First-principles data

Q: What does HSE06 on r2SCAN+rVV10 geometries give for the polar Pca2₁ phase of Hf0.5Zr0.5O2 with 6.25 cat.% Ca and compensating vacancies on 3.12% of O sites (fully relaxed, one Hf15Zr15Ca2O62 SQS, uniform shift-across (SA) switching path through Pbcm, O passing through the cation planes)?
A: The calculated band gap (at the transition state) is 4.92 eV.

Task: estimate the optB88-vdW//rev-vdW-DF2 result for the surface reaction C2H5* → CH3CH* + H* on the Si-terminated IrSi(011) surface (axes b < a < c) (remark: not checked against measurements).
Answer: reaction energy (each species adsorbed separately) 0.68 eV

Task: estimate the PBE0-D3(BJ)/SMD//B3LYP-D4 with no outer waters result for the aqueous conversion of [Ag(C2H8N2)(H2O)2]⁺ (roughly tetrahedral, singlet, ligand bound by 2 amine N) to [Ag(C2H8N2)(H2O)]⁺ (linear, singlet, ligand bound by 1 amine N) (balanced by liquid water; ligand, in any protonation state: ethylenediamine) (remark: not checked against measurements).
Answer: standard Gibbs energy change at 25 °C 3.3 kJ/mol

Q: What does RPBE-D3//r2SCAN+rVV10 give for atomic O adsorbed on hydroxylated rutile SnO2(110), with 4.7 terminal OH and 4.7 bridging OH per nm² (0.78/nm² coverage) (remark: not checked against measurements; depends on the slab's thickness; at best metastable, as a reacted form is lower in r2SCAN+rVV10; a bond of the surface opens)?
A: The adsorption energy (negative if bound) is -1.32 eV and the adsorption energy (against half a free O2 molecule) is 1.58 eV.